First-principles data

r²SCAN+rVV10 predicts that substitutional tungsten on the molybdenum site in 2H-molybdenum(IV) selenide has a Bader charge of the W atom in charge state 0 of 1.19 e.

r²SCAN+rVV10 predicts that tungsten in an interstitial position in zinc-blende ZnTe has a Bader charge of the W atom in charge state +3 of 0.84 e, a Bader charge of the W atom in charge state +2 of 0.66 e, a Bader charge of the W atom in charge state +1 of 0.49 e and a Bader charge of the W atom in charge state 0 of 0.32 e.

r²SCAN gives substitutional tungsten on the gallium site in corundum-type gallia a Bader charge of the W atom in charge state +3 of 3.17 e, a Bader charge of the W atom in charge state +2 of 2.83 e, a Bader charge of the W atom in charge state +1 of 2.44 e and a Bader charge of the W atom in charge state 0 of 1.97 e.

r²SCAN+rVV10 predicts that tungsten in an interstitial position in trigonal tellurium has a Bader charge of the W atom in charge state +3 of 0.82 e, a Bader charge of the W atom in charge state +1 of 0.74 e and a Bader charge of the W atom in charge state -1 of 0.72 e.

r²SCAN gives interstitial W in cubic Y2O3 in Ia-3 a Bader charge of the W atom in charge state +6 of 3.03 e, a Bader charge of the W atom in charge state +5 of 2.68 e, a Bader charge of the W atom in charge state +4 of 2.27 e, a Bader charge of the W atom in charge state +3 of 1.81 e, a Bader charge of the W atom in charge state +2 of 1.40 e and a Bader charge of the W atom in charge state +1 of 1.01 e.

r²SCAN gives tungsten at a substitutional site in diamond-cubic germanium a Bader charge of the W atom in charge state 0 of 0.55 e.

r²SCAN predicts that substitutional tungsten on the indium site in InAl7N8 in #8 (chemically ordered alloy) has a Bader charge of the W atom in charge state +3 of 2.55 e, a Bader charge of the W atom in charge state +2 of 2.25 e, a Bader charge of the W atom in charge state +1 of 1.92 e, a Bader charge of the W atom in charge state 0 of 1.48 e and a Bader charge of the W atom in charge state -1 of 1.09 e.

r²SCAN gives substitutional tungsten on the titanium site in rutile titania in #136 a Bader charge of the W atom in charge state +2 of 3.20 e and a Bader charge of the W atom in charge state 0 of 2.80 e.

r²SCAN gives W on In's site in ZnInGaO4 in R3m a Bader charge of the W atom in charge state +3 of 3.18 e, a Bader charge of the W atom in charge state +2 of 2.86 e and a Bader charge of the W atom in charge state +1 of 2.47 e.

r²SCAN predicts that substitutional tungsten on the titanium site in tetragonal lead titanium oxide in #99 has a Bader charge of the W atom in charge state +2 of 3.11 e.

r²SCAN gives substitutional tungsten on the aluminum site in zinc-blende aluminium arsenide (remark: this charge state isn't settled) a Bader charge of the W atom in charge state 0 of 0.89 e and a Bader charge of the W atom in charge state -1 of 0.74 e.

r²SCAN gives tungsten in an interstitial position in rhombohedral aluminum trifluoride (remark: this charge state isn't settled) a Bader charge of the W atom in charge state +5 of 3.15 e, a Bader charge of the W atom in charge state +4 of 2.71 e, a Bader charge of the W atom in charge state +3 of 2.18 e, a Bader charge of the W atom in charge state +2 of 1.51 e, a Bader charge of the W atom in charge state +1 of 0.90 e and a Bader charge of the W atom in charge state 0 of 0.29 e.

r²SCAN+rVV10 gives tungsten in an interstitial position in arsenic(III) selenide in #12 a Bader charge of the W atom in charge state +5 of 1.40 e, a Bader charge of the W atom in charge state +4 of 1.32 e, a Bader charge of the W atom in charge state +2 of 1.19 e, a Bader charge of the W atom in charge state 0 of 1.08 e and a Bader charge of the W atom in charge state -2 of 1.15 e.

r²SCAN gives tungsten in an interstitial position in hafnium zirconate in #65 (remark: this charge state isn't settled) a Bader charge of the W atom in charge state +4 of 2.38 e and a Bader charge of the W atom in charge state +3 of 2.04 e.

r²SCAN+rVV10 gives tungsten in an interstitial position in rhombohedral antimony tritelluride in #166 a Bader charge of the W atom in charge state +2 of 0.76 e.